First-principles data

Sc4ZrP5 in P63/mmc, (10-12) surface | GGA-PBEsol | specific surface energy: 1.5 J m⁻²
FeCoSi<sub>2</sub> in P2<sub>1</sub>, #4, (101) slab | r2SCAN meta-GGA | specific surface energy: 2.2 J m⁻²
RbCuS<sub>4</sub> in C2/c, #15, (041) slab | r2SCAN meta-GGA | specific surface energy: 0.2 J m⁻²
Y<sub>3</sub>Ga<sub>3</sub>Cr<sub>2</sub>O<sub>12</sub> in Ia-3d, #230, (100) slab | r2SCAN meta-GGA (remark: may be polar) | specific surface energy: 1.9 J m⁻²
AgGeSbO<sub>5</sub> in Pna2<sub>1</sub>, #33, (201) slab | r²SCAN+rVV10 (remark: may be polar) | specific surface energy: 1.2 J m⁻²
Rb<sub>4</sub>TlZr<sub>7</sub>Ti<sub>4</sub>Nb<sub>7</sub>O<sub>42</sub> in P1, #1, (100) slab | r2SCAN meta-GGA | specific surface energy: 0.3 J m⁻²
Sn4SiTe5 in R3m, (10-17) surface | r²SCAN+rVV10 | specific surface energy: 0.4 J m⁻²
Mg<sub>3</sub>TiVN<sub>5</sub> in P2<sub>1</sub>, #4, (101) slab | r2SCAN meta-GGA | specific surface energy: 1.6 J m⁻²
Zn<sub>7</sub>BeTe<sub>8</sub> in F-43m, #216, (110) slab | r²SCAN+rVV10 | specific surface energy: 0.5 J m⁻²
TaW<sub>3</sub> in Immm, #71, (112) slab | r2SCAN meta-GGA | specific surface energy: 3.4 J m⁻²
Cu<sub>2</sub>AuVSe<sub>4</sub> in P-42m, #111, (001) slab | r2SCAN meta-GGA (remark: may be polar) | specific surface energy: 0.5 J m⁻²
mercuric sulfide in Pnma, #62, (210) slab | r²SCAN+D4 | specific surface energy: 0.3 J m⁻²
HfZrO in P31m, (11-21) surface | r2SCAN meta-GGA | specific surface energy: 1.8 J m⁻²
Sr<sub>2</sub>PtInGaAs<sub>3</sub> in P3m1, #156, (01-12) slab | r2SCAN meta-GGA | specific surface energy: 0.8 J m⁻²
Ag<sub>2</sub>BeSiS<sub>4</sub> in I-42m, #121, (102) slab | r2SCAN meta-GGA | specific surface energy: 0.5 J m⁻²
BaSr<sub>2</sub>Ge<sub>3</sub>O<sub>9</sub> in P-1, #2, (001) slab | r2SCAN meta-GGA | specific surface energy: 0.4 J m⁻²
Na<sub>4</sub>Tl<sub>4</sub>Al<sub>6</sub>Si<sub>6</sub>O<sub>24</sub>BrF in P2, #3, (110) slab | r2SCAN meta-GGA | specific surface energy: 0.9 J m⁻²
MoZn<sub>2</sub> in P6<sub>3</sub>/mmc, #194, (11-23) slab | GGA-PBEsol | specific surface energy: 2.2 J m⁻²
CaPt<sub>3</sub>O<sub>7</sub> in R-3, #148, (0001) slab | r2SCAN meta-GGA | specific surface energy: 0.2 J m⁻²
Tm<sub>5</sub>Pb<sub>3</sub>Ge in P6<sub>3</sub>/mcm, #193, (21-32) slab | GGA-PBEsol | specific surface energy: 1.2 J m⁻²
ordered In<sub>0.2</sub>Al<sub>0.8</sub>As in P2<sub>1</sub>, #4, (100) slab | r²SCAN+rVV10 | specific surface energy: 0.8 J m⁻²
Ti3SiC2 in P63/mmc, (10-12) surface | r2SCAN meta-GGA | specific surface energy: 2.6 J m⁻²
L12 scandium trialuminide, (111) slab | r2SCAN meta-GGA | specific surface energy: 1.4 J m⁻²
Ga<sub>3</sub>GeSbAs<sub>2</sub> in Imm2, #44, (100) slab | r2SCAN meta-GGA | specific surface energy: 0.7 J m⁻²